Computed values

CuPt-ordered Ga2PAs, +0.75% (0001) biaxial strain by DFT (PBE) -> V/N 22.5 Å3/atom